## Li4P2O8·4H2O (P2_1/c)
r2SCAN + SOC results
valence spin splitting: 0.00 meV
valence spin splitting coefficient α: 0.00 eV Å
conduction spin splitting: 0.00 meV
conduction spin splitting coefficient α: 0.00 eV Å